Calculated properties

Formula & Space group & Case & Functional & Result \\
\hline
BaCu$_3$Ga$_5$ intermetallic & I4mm & - & r²SCAN & net magnetic moment μ 0.00 Bohr magnetons per atom \\
Cu2Fe2WS5 & P-1 & - & r2SCAN+rVV10 & E$_{form}$ -0.51 eV atom⁻¹ \\
Cs$_3$Au$_3$Bi$_2$ intermetallic & R$\bar{3}$m & start: r²SCAN & GW (G0W0 from r2SCAN) & calculated bandgap 1.94 eV \\
NiPd2Cu & P4/mmm & - & GGA-PBEsol & shear modulus μ 68 GPa; Young's modulus (Y) 182 GPa \\
ZnBe$_3$P$_2$N$_6$ & P1 & - & r²SCAN & V/N 8.4 Å3/atom \\
IrTaNbO$_7$ (iridium tantalum niobium oxide) & Cc & - & r2SCAN+rVV10 & mass per unit volume 8.40 g/cm3; energy relative to the most stable decomposition products 50 meV atom⁻¹; energy of cohesion 6.63 eV atom⁻¹; total density of states (TDOS) at E$_F$ 0.08 per eV per atom \\
LaCu$_3$AlTc$_3$O$_{12}$ & R$\bar{3}$ & transition: Curie & HSE06 fit to orders & HSE06 Weiss constant from a fit to ordered spin states -637 K \\
Cd3Te2Se & Imm2 & - & r2SCAN+rVV10 & shear modulus μ 14 GPa; Young's modulus (Y) 38 GPa \\
Na$_2$ZnSn intermetallic & P6$_3$/mmc & - & r2SCAN with spin-orbit coupling & r2SCAN+SOC band gap 0.00 eV \\
TaMn$_7$Ni$_8$Sb$_8$ (tantalum manganese nickel antimonide) & F$\bar{4}$3m & - & r²SCAN & net magnetic moment μ 1.25 Bohr magnetons per atom \\
MnAuF$_3$ (manganese gold fluoride) & Pmma & - & r2SCAN+U & maximum on-site magnetic moment 4.11 μB; saturation magnetization 0.00 T; energetic preference for ferromagnetism over the lowest-lying alternative ordering -15 meV per magnetic atom \\
Ti$_{15}$Mn$_8$Co$_8$Ga intermetallic & R3m & - & r²SCAN & shear modulus μ 90 GPa; Young's modulus (Y) 231 GPa \\